crystal, space group, system, theory, remark, result
YCd₂Sn, P4/mmm, -, r²SCAN, -, magnetic moment per atom 0.0 μB per atom
AlAsO₄, I-4, (110) slab, r²SCAN, may be polar, surface energy γ 1.4 J m-2
Nb₄NiB, P4/mcc, -, r²SCAN, -, formation energy -0.3 eV/atom
B2 MnNi, Pm-3m, (210) slab, r²SCAN, -, surface energy γ 2.2 J m-2
NdNi₂Al₃, P6/mmm, neutral nickel vacancy (V(Ni)), r²SCAN, 4f moments left out, total magnetic moment difference (cell with one vacancy minus perfect cell) 0.00 μB
VMo₃O₆, R3, "neutral oxygen vacancy (Vac(O)), in the oxygen-rich limit", r2SCAN+U, -, formation enthalpy 5.4 eV
Cs₃AgSe₂, R-3c, -, r2SCAN+rVV10, -, cell volume per atom 44 A^3/atom
La₃YO₆, R-3, -, "the study of doping limits (r2SCAN, against HSE06's band edges)", -, n-type pinning energy below the CBM 0.16 eV; E_pin(p-type) − E_VBM 0.79 eV